First-principles data

| Crystal | System | Method | Remark | Result |
|---|---|---|---|---|
| 6-atom W nanocluster on adsorbate-free beta-Mo2N(001) | minimum-energy piled-up or vertical arrangement | PBEsol | - | smallest W-W separation within the cluster 2.47 Å; minimum distance to surface N atoms 2.01 Å; total Bader charge of the cluster 0.43 e; total Hirshfeld spin moment of the cluster 0.0 μ_B; cluster–support adhesion energy, E_adh (gas-phase cluster fixed in the adsorbed geometry as reference, positive for binding) 19.48 eV |
| W6 cluster on Al(111) | minimum-energy piled-up or vertical arrangement | r2SCAN+rVV10 | - | smallest W-W separation within the cluster 2.42 Å; minimum distance to surface Al atoms 2.53 Å; total Hirshfeld spin moment of the cluster 0.0 μ_B; cluster–support adhesion energy, E_adh (gas-phase cluster fixed in the adsorbed geometry as reference, positive for binding) 14.64 eV |
| W 4-mer on clean Si(100) reconstructed p(2×2) with buckled dimers | most favorable lying-down configuration | r2SCAN+rVV10 | an atom lies within the surface; the flat form isn't level | smallest W-W separation within the cluster 2.42 Å; minimum distance to surface Si atoms 2.53 Å; total Bader charge of the cluster 1.33 e; total Hirshfeld spin moment of the cluster 0.0 μ_B; cluster–support adhesion energy, E_adh (gas-phase cluster fixed in the adsorbed geometry as reference, positive for binding) 14.05 eV |
| W_6/MgO(100) (clean surface) | most favorable lying-down configuration | r2SCAN+rVV10 | the flat form isn't level | smallest W-W separation within the cluster 2.22 Å; minimum distance to surface O atoms 2.10 Å; total Bader charge of the cluster -0.43 e; total Hirshfeld spin moment of the cluster 0.0 μ_B; cluster–support adhesion energy, E_adh (gas-phase cluster fixed in the adsorbed geometry as reference, positive for binding) 6.85 eV |
| a 3-atom W cluster on bare WC(0001), ending in W | lowest flat-lying form | r2SCAN+rVV10 | - | smallest W-W separation within the cluster 2.43 Å; minimum distance to surface W atoms 2.46 Å; total Bader charge of the cluster -0.40 e; total Hirshfeld spin moment of the cluster 0.0 μ_B; cluster–support adhesion energy, E_adh (gas-phase cluster fixed in the adsorbed geometry as reference, positive for binding) 12.94 eV |
| 2-atom tungsten cluster supported on fluorinated α-Al2O3(0001) at a bridging fluorine coverage of 15.3 nm⁻² | most favorable lying-down configuration | r2SCAN+rVV10 | the flat form isn't level | smallest W-W separation within the cluster 2.10 Å; minimum distance to surface F atoms 2.82 Å; total Bader charge of the cluster 0.07 e; total Hirshfeld spin moment of the cluster 0.0 μ_B; cluster–support adhesion energy, E_adh (gas-phase cluster fixed in the adsorbed geometry as reference, positive for binding) 0.30 eV |
| a 2-atom W cluster on monolayer WS2 | lowest flat-lying form | r2SCAN+rVV10 | - | smallest W-W separation within the cluster 2.40 Å; minimum distance to surface S atoms 2.22 Å; total Bader charge of the cluster 1.27 e; total Hirshfeld spin moment of the cluster 0.0 μ_B; cluster–support adhesion energy, E_adh (gas-phase cluster fixed in the adsorbed geometry as reference, positive for binding) 2.48 eV |
| W_4/GaN(10-10) (clean surface) | minimum-energy piled-up or vertical arrangement | r2SCAN+rVV10 | - | smallest W-W separation within the cluster 2.21 Å; minimum distance to surface N atoms 2.06 Å; total Bader charge of the cluster 1.04 e; total Hirshfeld spin moment of the cluster 0.0 μ_B; cluster–support adhesion energy, E_adh (gas-phase cluster fixed in the adsorbed geometry as reference, positive for binding) 8.20 eV |
| W_3 cluster on the clean α-MoO3(010) surface | minimum-energy piled-up or vertical arrangement | r2SCAN+rVV10 | may include a change of the surface itself; an atom lies within the surface | smallest W-W separation within the cluster 2.52 Å; minimum distance to surface O atoms 1.87 Å; total Bader charge of the cluster 4.13 e; total Hirshfeld spin moment of the cluster 0.1 μ_B; cluster–support adhesion energy, E_adh (gas-phase cluster fixed in the adsorbed geometry as reference, positive for binding) 13.80 eV |
| W_3/β-Si3N4(10-10), NH2 density 4.5 nm⁻², NH density 4.5 nm⁻² | minimum-energy piled-up or vertical arrangement | r2SCAN+rVV10 | may include a change of the surface itself | smallest W-W separation within the cluster 2.25 Å; minimum distance to surface N atoms 2.23 Å; total Bader charge of the cluster 0.09 e; total Hirshfeld spin moment of the cluster 0.1 μ_B; cluster–support adhesion energy, E_adh (gas-phase cluster fixed in the adsorbed geometry as reference, positive for binding) 3.55 eV |
| a 3-atom W cluster on bare TiN(111), ending in Ti | lowest flat-lying form | PBEsol | includes a change of the slab's own moment; the slab's magnetism may be an artefact | smallest W-W separation within the cluster 2.46 Å; minimum distance to surface Ti atoms 2.52 Å; total Bader charge of the cluster -1.70 e; total Hirshfeld spin moment of the cluster 0.0 μ_B; cluster–support adhesion energy, E_adh (gas-phase cluster fixed in the adsorbed geometry as reference, positive for binding) 12.09 eV |
| 6-atom tungsten cluster on the α-cristobalite SiO2(101) surface functionalized with 4.9 NH2 groups per nm² | minimum-energy piled-up or vertical arrangement | r2SCAN+rVV10 | may include a change of the surface itself; the program warned about an electronic state; the surface is metastable, as it has a lower form | smallest W-W separation within the cluster 2.38 Å; minimum distance to surface N atoms 2.30 Å; total Bader charge of the cluster 0.02 e; total Hirshfeld spin moment of the cluster 1.8 μ_B; cluster–support adhesion energy, E_adh (gas-phase cluster fixed in the adsorbed geometry as reference, positive for binding) 3.85 eV |
| a 3-atom W cluster on Mo(110) | lowest flat-lying form | r2SCAN+rVV10 | - | smallest W-W separation within the cluster 2.60 Å; minimum distance to surface Mo atoms 2.42 Å; total Bader charge of the cluster -0.52 e; total Hirshfeld spin moment of the cluster 0.0 μ_B; cluster–support adhesion energy, E_adh (gas-phase cluster fixed in the adsorbed geometry as reference, positive for binding) 15.43 eV |
| a 4-atom W cluster on monolayer h-BN | lowest flat-lying form | r2SCAN+rVV10 | the flat form isn't level | smallest W-W separation within the cluster 2.31 Å; minimum distance to surface N atoms 2.23 Å; total Bader charge of the cluster 0.62 e; total Hirshfeld spin moment of the cluster 0.0 μ_B; cluster–support adhesion energy, E_adh (gas-phase cluster fixed in the adsorbed geometry as reference, positive for binding) 1.72 eV |
| W4 cluster on Ta(110) | minimum-energy piled-up or vertical arrangement | r2SCAN+rVV10 | - | smallest W-W separation within the cluster 2.36 Å; minimum distance to surface Ta atoms 2.52 Å; total Bader charge of the cluster -1.06 e; total Hirshfeld spin moment of the cluster 0.0 μ_B; cluster–support adhesion energy, E_adh (gas-phase cluster fixed in the adsorbed geometry as reference, positive for binding) 15.12 eV |
| a 4-atom W cluster on bare tetragonal W2N(001), of the β-Mo2N type | lowest heaped or upright form | PBEsol | the surface is metastable, as it has a lower form | smallest W-W separation within the cluster 2.45 Å; minimum distance to surface N atoms 2.05 Å; total Bader charge of the cluster 0.36 e; total Hirshfeld spin moment of the cluster 0.0 μ_B; cluster–support adhesion energy, E_adh (gas-phase cluster fixed in the adsorbed geometry as reference, positive for binding) 12.97 eV |